Within rev-vdW-DF2//r2SCAN+rVV10, the reaction O-H* + HfCl4 → O-HfCl3* + HCl (first ligand exchange) on hydroxylated α-Al$_2$O$_3$(0001) with 15.3 bridging OH/nm² (A = 1.37 nm² per surface cell) (remark: not checked against measurements; other bonds change too) is found to have a reaction energy (from the separated reactants to the separated products) of -1.54 eV, a reaction energy (from the separated reactants to the adsorbed products, before desorption) of -2.23 eV and a desorption energy of the gaseous product of 0.68 eV.

Within RPBE//rev-vdW-DF2, CH$_3$NC(CH$_3$)NCH$_2$* → CH$_3$NC(CH$_3$)NCH* + H* on Al/Ni-terminated NiAl(110) (remark: not checked against measurements) is found to have a reaction energy (each species adsorbed separately) of 0.34 eV.

Within optB88-vdW//rev-vdW-DF2, the reaction N2H4* → 2 NH2* on Mo(110) precovered with 7.1 F per nm² (1.12 nm² cell) (remark: not checked against measurements; the layer rearranges into a higher form than its reference, and a lower one may exist) is found to have a reaction energy (each species adsorbed separately) of -2.09 eV.

The etch step CH3Cl(g) → CH3 (on 1 Si) + Cl (on 1 Si) (CH3Cl breaking its C-Cl bond) on adsorbate-free Si(100)-p(2×2), buckled dimers (surface area of 1.18 nm² per cell) was studied in r2SCAN+rVV10 (remark: not checked against measurements; its electronic state is in doubt), where its reaction energy (from the separated reactants to the product, at the best site found) equals -3.50 eV.

Within RPBE//rev-vdW-DF2, the reaction H2* + Cl* → HCl* + H* on Si-terminated NiSi2(111) (remark: not checked against measurements) is found to have a reaction energy (each species adsorbed separately) of 0.79 eV.

*CCO → *C2 + *O on Ru(0001) predosed with oxygen to 13.8 atoms nm⁻² (in-plane cell area 1.02 nm²) was studied in optB88-vdW//rev-vdW-DF2 (remark: not checked against measurements), where its reaction energy (each species adsorbed separately) equals 3.71 eV.

Within rev-vdW-DF2, Al(C$_2$H$_5$)$_2$F* → Al(C$_2$H$_5$)F* + C$_2$H$_5$* on Al/Ir-terminated IrAl(110) (remark: this method puts whole depositions too far uphill) is found to have a reaction energy (each species adsorbed separately) of -0.28 eV.

The reaction O-H* + MoOCl4 → O-MoOCl3* + HCl on disordered RuO$_2$ layer on Ru(0001), with 3.8 OH per nm² (a model of ruthenium's native oxide) (A = 1.57 nm² per cell) was studied in r2SCAN+rVV10 (remark: not checked against measurements; one patch of a glass that a learned potential made; other bonds change too), where its reaction energy (from the separated reactants to the adsorbed products) equals -2.17 eV, its reaction energy (from the separated reactants to the separated products) equals -1.65 eV and its desorption energy of the gaseous product equals 0.52 eV.

Within r2SCAN+rVV10//rev-vdW-DF2, the reaction IrCl3* + BH2* → IrCl2* + BH2Cl* on Ir(111) (remark: this method puts whole depositions too far uphill; a bond is so stretched that an adsorbate may be little more than its pieces) is found to have a reaction energy (each species adsorbed separately) of 0.04 eV.

The reaction SiCl2* → SiCl* + Cl* (decomposition of an adsorbed fragment; the group's Cl moves to a surface Ge atom that is two bonds from its site) bridging the two atoms of one dimer (Ge and Ge) on Ge-terminated Si(001)-(2×1), clean apart from the reaction site, with Ge as the top atomic layer (A = 2.36 nm² per surface cell) was studied in RPBE//r2SCAN+rVV10 (remark: not checked against measurements), where its reaction energy equals 0.41 eV.

The reaction nPrCOOH → C4H7O2* + H* (by C-H scission; nPrCOOH = butanoic acid) on clean tungsten (110) surface (A = 1.13 nm² per cell) was studied in r2SCAN+rVV10 (remark: not checked against measurements), where its reaction energy (from the separated reactants to the adsorbed products, with the surface annealed) equals -2.42 eV.

Within rev-vdW-DF2, the reaction Al(Me-amd)(CH3)* → Al(Me-amd)* + CH3* on Rh(111) (Me-amd: N,N'-dimethylacetamidinate) (remark: this method puts whole depositions too far uphill) is found to have a reaction energy (each species adsorbed separately) of 0.37 eV.